DFT results

MACE-MPA-0 (machine-learned potential) gives SiO2 (Cmce) an energy of formation of -2.97 eV/atom. Measurements on SiO2 (alpha quartz, P3121) find a formation enthalpy of -910.94 kJ/mol. GGA-PBEsol gives cubic Fe3NiC (Pm-3m) an energy of formation of 0.08 eV/atom. RPBE predicts that monoclinic IrPdNi2Si4 (Pm) has an energy of formation of -0.52 eV/atom. DFT-LDA gives cubic Sr4Te3Se (Pm-3m) an energy of formation of -1.93 eV/atom. GGA-PBE predicts that orthorhombic SiGeO4 (Cmmm) has an energy of formation of -2.04 eV/atom. GGA-PBE gives zinc-blende niobium mononitride (remark: doubtful: it includes the strain energy of another functional's geometry) an energy of formation of -0.73 eV/atom. When NbN (phase not stated) is measured, the formation enthalpy is -246.7 kJ/mol (298 K). r2SCAN meta-GGA gives orthorhombic Ba3Al2Sn2 (Immm) an energy of formation of -0.64 eV/atom. r²SCAN+D3(BJ) predicts that monoclinic In2GeSiO7 (Cm) (remark: doubtful: it includes the strain energy of another functional's geometry) has an energy of formation of -2.17 eV/atom. r2SCAN meta-GGA predicts that hexagonal InBC (P63/mmc) has an energy of formation of 0.38 eV/atom. GGA-PBEsol predicts that Cr6BSnSi (P-6) has an energy of formation of -0.06 eV/atom. GGA-PBE gives tetragonal Pt6GaBi (P4/mmm) an energy of formation of -0.23 eV/atom. GGA-PBE gives HgSO4 (F-43m) an energy of formation of -0.83 eV/atom. When HgSO4 (Pmn21) is measured, the formation enthalpy is -704.17 kJ/mol (298 K). DFT-LDA gives tetragonal SrCoPO2 (P4/mmm) (remark: doubtful: it includes the strain energy of another functional's geometry) an energy of formation of -1.14 eV/atom. GGA-PBEsol predicts that SnZnTe2 (R-3m) has an energy of formation of -0.19 eV/atom. PBE+D3(BJ) predicts that monoclinic W2PtS4Se2 (Cm) has an energy of formation of -0.50 eV/atom. SCAN gives a two-dimensional structure of PbSn3O4 (remark: doubtful: it includes the strain energy of another functional's geometry) an energy of formation of -1.28 eV/atom. PET-OMat-S (machine-learned potential) gives trigonal ZrTa (P-3m1) an energy of formation of 0.24 eV/atom. RPBE gives orthorhombic GeSc2Se2Te2 (Imm2) (remark: doubtful: it includes the strain energy of another functional's geometry) an energy of formation of -0.94 eV/atom. GGA-PBEsol predicts that orthorhombic TaNbP2 (Pmm2) has an energy of formation of -1.05 eV/atom. rSCAN gives monoclinic ScAl3O6 (Pm) (remark: doubtful: it includes the strain energy of another functional's geometry) an energy of formation of -3.25 eV/atom. PET-OMat-S+D3(BJ) (machine-learned potential) predicts that trigonal VSnS4 (P3m1) has an energy of formation of -0.65 eV/atom. GGA-PBE gives rutile NiF2 (P42/mnm) (remark: not the ground state; doubtful: it includes the strain energy of another functional's geometry) an energy of formation of -1.73 eV/atom. As measured, it has a formation enthalpy of -661.07 kJ/mol, or -2.2838 eV/atom (298 K). PET-OMat-S (machine-learned potential) gives trigonal CuZn5Te6 (P3m1) an energy of formation of -0.39 eV/atom. DFT-LDA predicts that tetragonal NaAgPdH4 (I-4m2) (remark: doubtful: it includes the strain energy of another functional's geometry) has an energy of formation of -0.11 eV/atom.